At the HISS level, a pair made of interstitial hydrogen and a scandium-for-hafnium substitution in monoclinic hafnium oxide (M_tot = 1 μ_B at q = -1, M_tot = 0 μ_B at q = -2) (remark: one charge is never the lowest (negative U); the pair isn't bound at some charges; this method missed its lab check) shows a (2-/-) level relative to the valence band maximum of 3.61 eV and a (2-/-) level's depth below the conduction band minimum of 2.97 eV.
According to DD-RSH-CAM, a tin-for-aluminum substitution in corundum (alumina) (remark: the host's gap may be too wide; this method missed its lab check) has a (-/+) level relative to the valence band maximum of 7.25 eV and a (-/+) level's depth below the conduction band minimum of 2.73 eV.
At the r2SCAN+rVV10 with HSE06 band edges level, a boron-for-selenium substitution in GeAsSe (Pnna) shows a (0/+) level relative to the valence band maximum of 0.37 eV, a (0/+) level's depth below the conduction band minimum of 1.90 eV, a (-/0) level relative to the valence band maximum of 1.23 eV and a (-/0) level's depth below the conduction band minimum of 1.04 eV.
At the r²SCAN level, Ca on Al's site in wurtzite AlN (P63mc) (in its lowest form at each charge) (remark: not checked against measurements) shows a (-/0) level relative to the valence band maximum of 0.60 eV, a dε(0/-1)/dP, referenced to the VBM of 3 meV/GPa and a linear pressure coefficient of E_CBM − ε(0/-1) of 39 meV/GPa.
According to HSE, interstitial molybdenum in rhombohedral yttrium oxyfluoride (R-3m) (remark: a lower state may be missing; less sure for a partly filled d or f shell; the host's gap may be too narrow; this method missed its lab check) has a (0/+) level relative to the valence band maximum of 5.50 eV and a (0/+) level's depth below the conduction band minimum of 1.13 eV.
At the DD-RSH-CAM level, an antimony-for-silicon substitution in sinoite (disilicon dinitride oxide) (remark: a charge may not be stable; the carriers may be the host's own; the host's gap may be too wide; this method missed its lab check) shows a (4-/3-) level relative to the valence band maximum of 7.48 eV and a (4-/3-) level's depth below the conduction band minimum of 0.63 eV.
At the DD-r2SCAN level, Ir on Si's site in alpha-quartz SiO2 (P3221) (net spin 1 μB at charge +2 and 0 μB at charge +1) shows a (+/2+) level relative to the valence band maximum of 1.34 eV and a (+/2+) level's depth below the conduction band minimum of 9.24 eV.
According to HSE, a-In-Ga-O (In:Ga = 2:1) containing an O_i defect (at a site where it rests at charge 0 as a peroxide ion, with O bonded to Ga at 2.03 Å, In at 2.17 Å, In at 2.58 Å, and O bonded to Ga at 2.13 Å, In at 2.23 Å) (remark: a learned potential made the glass; not checked against measurements, and a related check on crystals missed; one site in one model) has a (2-/0) level relative to the valence band maximum of 1.98 eV.